Simulation summary

Compound	Case	Method	TS distance between the As and Si atoms that become bonded [Å]	TS distance between the H and Si atoms that become bonded [Å]	d(As–H) at the TS (bond cleaved) [Å]	νi(TS), lower bound [1/cm]
otherwise H-saturated Si(001)(2×1) containing rebonded SB steps	reaction AsH3(g) → AsH2* + H* (dissociative adsorption) at the two atoms of the upper terrace's last dimer (bare Si and bare Si), 4.73 nm² cell	r2SCAN+rVV10	2.43	2.28	1.60	811